First-principles data

| Compound | Symmetry | Theory | Lowest optical-branch frequency at the BZ center (negative for an imaginary mode) [1/cm] |
|---|---|---|---|
| RuCoGeAl | No. 99 | MACE-MPA-0 (machine-learned potential) | 139.2 |